| Compound | Case | Method | Remark | net Ni gain per ALD cycle at a substrate temperature of 100 °C [atoms/nm²] |
|---|---|---|---|---|
| Ni growth on Ni(111) by thermal ALD, half-cycle A: Ni(CH2CHCH2)2, half-cycle B: CH3CH(CH3)OH | doses: 10 Pa for 2 s then 100 Pa for 10 s, with 5 s purges | a mean-field microkinetic model on RPBE//rev-vdW-DF2 (worse than guessing on published processes) | this model missed its lab check; the model has no sink for the precursor's carbon, so any that stays limits growth; no growth of Ni; that may be false, as this functional puts deposition too far uphill | 0.00 |